DFT results

* trivalent Ge center back-bonded to two Ge atoms and one O atom near the Ge(001)/GeO2 interface, 0.9 Å into the Ge from interface 1, total charge +1, reaction: Ge-H + H in a bond of the channel → bare Ge + H2: r²SCAN (remark: one path at one site in one model; more than one step, with one saddle converged; not checked against measurements) ΔETS relative to a lone neutral dangling bond, H2 gas and a hole at Ev of Ge 1.62 eV
* trivalent Ge center back-bonded to two Ge atoms and one O atom near the Ge(001)/HfO2 interface, 0.4 Å into the Ge from interface 2, the lower (001) face of Ge against HfO2, total charge +1, reaction: Ge-H + H in a bond of the channel → bare Ge + H2: r²SCAN (remark: one path at one site in one model; an end point may not be fully relaxed; may include a change elsewhere in the stack; more than one step, with one saddle converged; not checked against measurements) ΔETS relative to a lone neutral dangling bond, H2 gas and a hole at Ev of Ge 0.98 eV